{"compound": "amorphous Al₂O₃ surface with an OH density of 7.2 nm⁻²", "system": "reaction Mo(CO)6 → Mo(CO)5* + CO at a full inhibitor layer of hexanethiol (bound by HexSH + OH* → C6H13S* + H2O; 4.5 per nm²), less one molecule per cell,, 1.11 nm² periodic slab, gas held at 10 Pa", "method": "transition-state theory on optB88-vdW//r²SCAN+rVV10", "remark": "not checked against measurements; from a constrained structure, not a true saddle; one patch of a glass that a learned potential made; the slab has a lower form; with estimated vibrations", "log10 of the rate constant from the adsorbed state in s⁻¹ at 250 °C": -14.3}
{"compound": "clean Ru(0001)", "system": "reaction [C5H5N]* + Ru(tmm)(CO)3 → [C5H5N]Ru(tmm)(CO)2* + CO (Ru(tmm)(CO)3 = tricarbonyl(trimethylenemethane)ruthenium) at a full inhibitor layer of pyridine (bound by pyridine → pyridine*; 2.5 per nm²), 1.57 nm² periodic slab, gas held at 10 Pa", "method": "transition-state theory on rev-vdW-DF2//r²SCAN+rVV10", "remark": "not checked against measurements; an unconfirmed saddle; with estimated vibrations", "log10 of the rate constant from the adsorbed state in s⁻¹ at 250 °C": -3.8}